{"formula": "grain boundary diffusion of P along the Σ5 (310)[001] symmetric tilt grain boundary in fcc Ir", "xc": "r2SCAN", "remark": "this method missed its lab check", "[001] diffusion activation energy, migration plus any defect formation [eV]": 1.61, "[13̄0] diffusion activation energy, migration plus any defect formation [eV]": 1.64, "activation energy difference relative to bulk diffusion, along the easiest direction [eV]": -0.52, "effective boundary activation energy with segregation, Q_gb + E_seg, minus the bulk activation energy (lowest-Q direction) [eV]": -2.88}
{"formula": "bulk diffusion of Mg in Rh", "xc": "RPBE", "remark": "the same calculation in r2SCAN missed its lab check", "activation energy for diffusion (including any defect formation energy) [eV]": 3.31}
{"formula": "intergranular diffusion of oxygen along the Σ3(111)[11̄0] symmetrical tilt boundary of bcc tungsten", "xc": "RPBE", "remark": "the same calculation in r2SCAN missed its lab check", "[11̄0] diffusion activation energy, migration plus any defect formation [eV]": 1.31, "[112̄] diffusion activation energy, migration plus any defect formation [eV]": 1.31, "activation energy difference relative to bulk diffusion, along the easiest direction [eV]": 1.10, "effective boundary activation energy with segregation, Q_gb + E_seg, minus the bulk activation energy (lowest-Q direction) [eV]": -2.25}
{"formula": "bulk diffusion of H in Al", "xc": "RPBE", "remark": "the same calculation in r2SCAN missed its lab check", "activation energy for diffusion (including any defect formation energy) [eV]": 0.18}
{"formula": "bulk diffusion of Zr in Cu", "xc": "r2SCAN", "remark": "this method missed its lab check", "activation energy for diffusion (including any defect formation energy) [eV]": 1.56}
{"formula": "C diffusion along the coincidence interface of Cu(111) with W(110)", "case": "matched at 10:8 surface cells, rotated by 5.3°, W strained by -0.3% and -2.3%", "xc": "PBEsol", "remark": "the same calculation in r2SCAN missed its lab check; an idealized interface", "[1̄01] diffusion activation energy, migration plus any defect formation [eV]": 1.35, "[12̄1] diffusion activation energy, migration plus any defect formation [eV]": 1.29, "activation energy difference relative to bulk diffusion, along the easiest direction [eV]": 0.09, "effective boundary activation energy with segregation, Q_gb + E_seg, minus the bulk activation energy (lowest-Q direction) [eV]": -1.76}
{"formula": "Zr diffusion along the coincidence-site-lattice interface between Ir(111) and O-terminated α-quartz SiO₂(0001)", "case": "periodic interface cell with 13:4 surface cells, 13.9° between the lattices, SiO₂ strain -0.4% × -0.4%", "xc": "RPBE", "remark": "the same calculation in r2SCAN missed its lab check; an idealized interface; metastable, as the host can rebuild around the defect; the defect probably lies lower away from the interface; may depend on the cell's width", "[1̄01] diffusion activation energy, migration plus any defect formation [eV]": 2.28, "[12̄1] diffusion activation energy, migration plus any defect formation [eV]": 2.28, "activation energy difference relative to bulk diffusion, along the easiest direction [eV]": -1.58, "effective boundary activation energy with segregation, Q_gb + E_seg, minus the bulk activation energy (lowest-Q direction) [eV]": -4.97}
{"formula": "interfacial diffusion of P at the Ru(0001)/TiN(111) coincidence interface with N-terminated TiN", "case": "periodic interface cell with 16:13 surface cells, 13.9° between the lattices, TiN strain 0.3% × 0.3%", "xc": "RPBE", "remark": "the same calculation in r2SCAN missed its lab check; an idealized interface", "[21̄1̄0] diffusion activation energy, migration plus any defect formation [eV]": 2.05, "[011̄0] diffusion activation energy, migration plus any defect formation [eV]": 2.05, "activation energy difference relative to bulk diffusion, along the easiest direction [eV]": -1.31, "effective boundary activation energy with segregation, Q_gb + E_seg, minus the bulk activation energy (lowest-Q direction) [eV]": -2.13}
{"formula": "bulk diffusion of Zr in Ru", "xc": "PBEsol", "remark": "the same calculation in r2SCAN missed its lab check", "activation energy for diffusion (including any defect formation energy) [eV]": 5.02}
{"formula": "Cl diffusion along the coincidence interface of Cu(111) with bcc Ta(110)", "case": "14:10 lattice match, 10.2° rotation, strains of 3.1% and -2.7% in Ta", "xc": "PBEsol", "remark": "the same calculation in r2SCAN missed its lab check; an idealized interface", "[1̄01] diffusion activation energy, migration plus any defect formation [eV]": 2.10, "[12̄1] diffusion activation energy, migration plus any defect formation [eV]": 2.10, "activation energy difference relative to bulk diffusion, along the easiest direction [eV]": 0.50, "effective boundary activation energy with segregation, Q_gb + E_seg, minus the bulk activation energy (lowest-Q direction) [eV]": -0.77}
{"formula": "Pt diffusion along the coincidence-site-lattice interface between Rh(111) and O-terminated α-quartz SiO₂(0001)", "case": "periodic interface cell with 13:4 surface cells, 13.9° between the lattices, SiO₂ strain -1.5% × -1.5%", "xc": "r2SCAN", "remark": "this method missed its lab check; an idealized interface", "[1̄01] diffusion activation energy, migration plus any defect formation [eV]": 2.55, "[12̄1] diffusion activation energy, migration plus any defect formation [eV]": 2.55, "activation energy difference relative to bulk diffusion, along the easiest direction [eV]": -1.05, "effective boundary activation energy with segregation, Q_gb + E_seg, minus the bulk activation energy (lowest-Q direction) [eV]": -1.19}
{"formula": "O diffusing along the (101̄2)[12̄10] STGB of hcp Ti", "xc": "r2SCAN", "remark": "this method missed its lab check; the host has moments that may be an artifact; not relaxed in its magnetic state", "[12̄10] diffusion activation energy, migration plus any defect formation [eV]": 1.49, "[101̄1̄] diffusion activation energy, migration plus any defect formation [eV]": 1.81, "activation energy difference relative to bulk diffusion, along the easiest direction [eV]": -0.77, "effective boundary activation energy with segregation, Q_gb + E_seg, minus the bulk activation energy (lowest-Q direction) [eV]": -0.86}